Simulation summary

InGaZnO4 in the amorphous state, O atom (bonded to 2 In and 1 Zn; 3.20 Å from the defect) at an O vacancy holding one H (charge -1; as H on metal; the missing O was bonded to 1 In, 1 Ga and 1 Zn; nearest metals In at 1.8 Å, Zn at 1.9 Å, Ga at 2.1 Å, In at 2.7 Å and In at 3.5 Å) by HSE06 on r2SCAN geometries (remark: such values missed their lab check; a learned potential made the glass; it may ionize in a larger cell; metals trap two of the electrons, and in HSE06 such forms are almost never as stable as charge +1) => ¹⁷O quadrupolar coupling constant C_Q 5.22 MHz